First-principles data

[DFT-PBEsol] Li2NbBiO6 [R-3], +1.5% uniaxial strain along [0001]: electron effective mass = 0.73 m₀
[DFT-HSE06] tetragonal YTaO₄ [P4̄m2], pressure: 4.5 GPa: calculated E_gap = 3.90 eV [experimental value: YTaO4 (phase not stated) at ambient pressure: optical gap 5.2 eV (luminescence excitation spectrum)]
[PET-OMAD-S (machine-learned potential)] tetragonal YCu₄Al₈ [I4/mmm], -1.5% strain applied along the [110] axis: mean atomic volume = 14.8 Å^3/atom
[PET-MAD-S 1.6 (machine-learned potential)] AlB5N6 [P31m]: mean atomic volume = 6.6 Å^3/atom
[HSE06@PBE] monoclinic ordered Ge₀.₂₅Si₀.₇₅O₂ [C2/m], (100) plane strained biaxially by +0.75%: calculated E_gap = 5.76 eV
[PET-OMat-S (machine-learned potential)] orthorhombic TaMnFe [Amm2]: mean atomic volume = 12.9 Å^3/atom
[DFT-PBEsol] LiBi [P4/mmm]: crystallographic density Dx = 7.745 g/cm3, mean nearest-neighbor separation = 3.154 Å, lattice parameter a = 3.307 Å, c-axis lattice parameter = 4.232 Å, mean Li-site bond distance (CN = 12) = 3.205 Å [experimental value: density 7.43 g/cm³ (tetragonal, X-ray), a = 3.368, c = 4.256 Å (CuAu (L1_0) type, room-temperature modification, 2-atom tetragonal cell)]
[DFT-PBE] monoclinic YGaAlN₃ [Cm], ordered Cm structure with 29% unlike-atom pairs: E_form = -1.09 eV per atom
[DFT-PBE] trigonal CdZnSeTe [P3m1], (112̄0) plane strained biaxially by +1.5%: mean atomic volume = 30.0 Å^3/atom
[RPBE] trigonal Sn₃Zn₂CdS₃Se₃ [P31m] (remark: doubtful): directionally averaged hole effective mass (harmonic mean) = 0.424 m₀
[DFT-PBEsol] hexagonal-diamond Ge, (101̄0) plane strained biaxially by -0.8% (remark: doubtful: the k-mesh, or the interpolation on it, may be too coarse): lowest Γ-point phonon frequency excluding acoustic modes (imaginary reported as negative) = 47.46 cm-1
[DFT-PBEsol] cubic Sr₂GaSbO₆ [Fm3̄m] (remark: doubtful): directionally averaged hole effective mass (harmonic mean) = 0.940 m₀
[DFT-r2SCAN] hexagonal TaWMo₂S₈ [P6̄m2] (remark: doubtful): density of states within about 0.4 eV of the Fermi energy = 0.170 states/eV per atom
[PBE+U] orthorhombic CdV₂O₅ [Pmmn]: lattice parameter a = 3.559 Å, lattice parameter b = 11.75 Å, c-axis lattice parameter = 5.076 Å
[DFT-HSE06] wurtzite Si₀.₅Ge₀.₅ [P6₃mc], (0001) plane strained biaxially by +3%: calculated E_gap = 0.55 eV [experimental value: Si0.5Ge0.5 (alloy, amorphous): optical gap 1.43 eV (film, hydrogenated a-Si,Ge:H, about 50 at.% Ge, magnetron sputtered, Tauc plot)]
[DFT-PBEsol] rock-salt TiN, (001) plane strained biaxially by +1.5%: lowest Γ-point phonon frequency excluding acoustic modes (imaginary reported as negative) = 487.1 cm-1
[DFT-r2SCAN] ilmenite MnCoO₃: maximum local spin moment = 2.982 μ_B
[DFT-PBE] tetragonal SrSnO₃: E_form = -2.19 eV per atom
[SevenNet-0 (machine-learned potential)] tetragonal Sn₂GeSiO₈ [I4̄]: Hill shear modulus = 43.19 GPa, VRH Young's modulus = 120.0 GPa, second-order elastic constant C11 = 331.0 GPa, second-order elastic constant C12 = 196.3 GPa, second-order elastic constant C13 = 124.9 GPa, second-order elastic constant C33 = 183.9 GPa
[PET-MAD-S 1.6 (machine-learned potential)] monoclinic HfZrSiPd [Pm]: Hill shear modulus = 43.14 GPa, VRH Young's modulus = 117.5 GPa, Poisson's ratio (Hill) = 0.362, vL (polycrystal) = 4.655 km/s, polycrystalline transverse sound velocity = 2.166 km/s, elastic-constant Debye temperature TD = 275.8 K
[DFT-PBEsol] purple plague (AuAl₂), +1% strain applied along the [111] axis: lowest Γ-point phonon frequency excluding acoustic modes (imaginary reported as negative) = 224.0 cm-1
[PET-OMat-S (machine-learned potential)] NbWS2Se2, sheet, +0.75% biaxial strain in its plane: energy relative to the unstrained structure = 1.342 meV atom⁻¹, average in-plane stress σ2D (+ tensile, − compressive) = 0.895 N/m
[DFT-PBE] MnFe3PdNi3 [P4mm], +0.5% uniaxial strain along [110]: density of states within about 0.2 eV of the Fermi energy = 0.764 states/eV per atom, DOS spin polarization near EF = -53.01 %, maximum local spin moment = 3.483 μ_B, energy relative to the unstrained structure = 0.115 meV atom⁻¹, uniaxial stress (tension positive) = 0.613 GPa
[DFT-PBEsol] rock-salt NbC, (001) plane strained biaxially by +0.8%: density of states within about 0.2 eV of the Fermi energy = 0.367 states/eV per atom, average vF = 8.101 10⁵ m/s, energy relative to the unstrained structure = 3.215 meV atom⁻¹, average in-plane normal stress (+ tensile, − compressive) = 6.067 GPa